DFT results

* GeRuO₃ (space group Pmn2₁, orthorhombic): r²SCAN largest local moment 0.90 μ_B, net magnetization 0.01 T, abs(P(E_F)) 1 %, energy advantage of parallel spin alignment over the best alternative arrangement -29 meV per magnetic atom
* SrNdCrRuO6 (space group P21): r²SCAN (remark: 4f moments left out) energy advantage of parallel spin alignment over the best alternative arrangement -58 meV per magnetic atom
* HfAl₂N₃ (space group P-3m1, trigonal): r²SCAN net magnetization 0.00 μB per atom
* SnMgBi₂O₈ (space group Imm2, orthorhombic): r2SCAN+rVV10 net magnetization 0.00 μB per atom